Calculations on the Zn-N pair (Zn$_{\mathrm{i}}$–N$_{\mathrm{O}}$) in wurtzite ZnO (P6$_{3}$mc, hexagonal) (ground-state configuration in each charge state) with HSE06 hybrid DFT (remark: not checked against measurements) yield a change in formation energy at a hydrostatic volume change of -1.5% (charge +1, Fermi level at the valence band top) of 186 meV, a change in formation energy at a hydrostatic volume change of +1.5% (charge +1, Fermi level at the valence band top) of -182 meV, a change in formation energy at -2% biaxial strain in the (001) plane (charge +1, Fermi level at the valence band top) of 249 meV, a change in formation energy at +2% biaxial strain in the (001) plane (charge +1, Fermi level at the valence band top) of -250 meV, a change in formation energy at -1% strain under uniaxial stress along [100] in the most favourable orientation (charge +1, Fermi level at the valence band top) of 34 meV and a change in formation energy at +1% strain under uniaxial stress along [100] in the most favourable orientation (charge +1, Fermi level at the valence band top) of -42 meV.

Calculations on the etch step PF3(g) → F (on 1 Ge) + PF2 (on 1 O) (PF3 breaking its P-F bond) on pristine rutile GeO$_{2}$(110) (in-plane cell area of 1.07 nm²) with transition-state theory on HSE06-D3(BJ)//r2SCAN+rVV10 (remark: not checked against measurements; sensitive to the slab's thickness) yield a log10 of the rate of crossing the barrier in s⁻¹ (from the gas at 1 Torr, per free site, 250 °C) of -0.8, a log10 of the rate of crossing the barrier in s⁻¹ (from the gas at 1 Torr, per free site, 600 °C) of 0.0, a log10 of the rate constant of crossing the barrier in s⁻¹ (from the adsorbed state, 25 °C) of -2.1, a log10 of the rate constant of crossing the barrier in s⁻¹ (from the adsorbed state, 250 °C) of 4.1 and a log10 of the rate constant of crossing the barrier in s⁻¹ (from the adsorbed state, 600 °C) of 7.4.

With PBEsol on HSE06 geometries, we obtain for the Ca-Ca pair (Ca$_{\mathrm{Al}}$–Ca$_{\mathrm{Al}}$) in 2H-AlN (charge +1, spin 3/2, about C1 symmetry, nucleus: Al with 4 N at 1.85 to 1.90 Å, 3.54 Å from the atom with the most spin) (remark: the ground state is unsure; the sign means little, as η is near 1) a quadrupole coupling eQVzz/h of ²⁷Al of 5.02 MHz.

With r2SCAN meta-GGA, we obtain for an O atom (bonded to 4 Zn; 3.74 Å from the defect) at interstitial H (charge -1; as a hydroxyl; nearest metals Zn at 2.5 Å, Zn at 2.6 Å, Zn at 2.6 Å, Zn at 2.7 Å and In at 2.7 Å) in In-Zn-O in the amorphous phase (In:Zn at. ratio 1:5) (remark: such values missed their lab check; a learned potential made the glass; it may ionize in a larger cell; metals trap two of the electrons, and in HSE06 such forms are almost never as stable as charge +1; includes a lasting rearrangement of the glass) a quadrupole coupling C_Q of ¹⁷O of -2.11 MHz and a field-gradient asymmetry η of 0.26.

Calculations on the Sr-F pair (Sr$_{\mathrm{Hf}}$–F$_{\mathrm{O}}$) in ordered Hf$_{0.5}$Zr$_{0.5}$O$_{2}$ (Pc, monoclinic) (polar orthorhombic phase, alternating Hf/Zr (001) layers, charge state -1, O site coordinated by 2 Hf (2.04–2.13 Å) and 1 Zr (2.17 Å)) with r2SCAN meta-GGA (remark: such values missed their lab check) yield an initial-state O 1s binding-energy shift from the perfect crystal (one atom 2.4 Å from the defect's centre) of -0.56 eV, an initial-state O 1s binding-energy shift from the perfect crystal (one atom 2.6 Å from the defect's centre) of -0.40 eV, an initial-state O 1s binding-energy shift from the perfect crystal (one atom 2.7 Å from the defect's centre) of -0.05 eV, an initial-state O 1s binding-energy shift from the perfect crystal (one atom 2.8 Å from the defect's centre) of -0.52 eV, an initial-state O 1s binding-energy shift from the perfect crystal (one atom 2.9 Å from the defect's centre) of -0.57 eV and an initial-state O 1s binding-energy shift from the perfect crystal (one atom 3.0 Å from the defect's centre) of -0.05 eV.

With a collision-limit estimate on ωB97M(2)//PBE0-D3(BJ), we obtain for the gas-phase reaction Ti(NiPr2)(OMe)3 → Ti(OMe)3 + NiPr2 (remark: not checked against measurements) a log10 of an upper bound on the high-pressure rate constant in s⁻¹ (200 °C) of -12.2, a log10 of an upper bound on the high-pressure rate constant in s⁻¹ (300 °C) of -6.4 and a log10 of an upper bound on the high-pressure rate constant in s⁻¹ (400 °C) of -2.4.

With r2SCAN+rVV10, we obtain for the Pt(111)/w-Al$_{0.67}$Sc$_{0.33}$N(0001)/Pt(111) capacitor in short circuit (8 cation planes thick, ordered alloy with zigzag chains of the rarer cation, fcc Pt strained to fit the film, single domain, with In in place of all the outermost cations at its top interface, polarized toward the top interface) (remark: not checked against measurements; a band edge is near the Fermi level in r2SCAN+rVV10, so carriers may spill into the film) an out-of-plane electric field in the film (negative if it opposes the polarization) of 7.6 MV/cm.

With HSE06 hybrid DFT, we obtain for the Ga-Ga pair (Ga$_{\mathrm{In}}$–Ga$_{\mathrm{In}}$) in bixbyite In$_{2}$O$_{3}$ (Ia$\bar{3}$, cubic) (charge +1, spin 1/2, on the In site with 6 O at a mean 2.18 Å and the In site with 6 O at a mean 2.19 Å, about C1 symmetry, nucleus: In with 6 O at 2.13 to 2.21 Å, 2.19 Å from the atom with the most spin) (remark: the isotropic part lacks core polarization) a principal ¹¹⁵In hyperfine value (smallest in size) of -110 MHz, a principal ¹¹⁵In hyperfine value (middle in size) of -112 MHz and a principal ¹¹⁵In hyperfine value (largest in size) of -120 MHz.